First-principles data

formula	system	method	remark	Si 2p3/2 binding energy (referenced to the vacuum level of the adsorbate-free surface, calibrated to one measured line) [eV]	Si 2p3/2 CLS relative to the substrate component [eV]
clean Si(100)-p(2×2) surface with asymmetric dimers	surface Si atom (bonded to 3 Si, and to In of the adsorbate; 0.4 Å below the adsorbate-free surface's top heavy atom; one of 2 alike) beside reacted InCl3 (split into In (on Si) and 3 × Cl (on Si)), adsorbed at a surface density of 0.85 × 10¹⁴ per cm²	HSE06 ΔSCF on r²SCAN+rVV10 geometries	its lab check passed, but had no case like this; other products may be lower	104.43	0.13